Simulation summary

Formula  Symmetry  Method  Electron effective mass along [010] [mₑ]  a-axis electron effective mass [mₑ]  m_e*[001] [mₑ]
YCuTe2  Pnma  r2SCAN+rVV10  0.29  0.64  4.3